Simulation summary

Compound  Space group  Theory  Remark  Result
Zn<sub>3</sub>CaSeTe<sub>3</sub>  R3m, #160  DFT (LDA)  -  calculated energy band gap 1.35 eV
Pb<sub>3</sub>SiGe<sub>4</sub>  Amm2, #38  hybrid DFT (HSE06)  -  V/N 28.9 Å^3/atom
RbMg<sub>4</sub>P<sub>2</sub>Bi  P4/mmm, #123  hybrid DFT (HSE06)  -  calculated energy band gap 1.20 eV
VSc<sub>3</sub>O<sub>6</sub>  R3, #146  OFR2  doubtful: it includes the strain energy of another functional's geometry  formation energy -3.31 eV atom⁻¹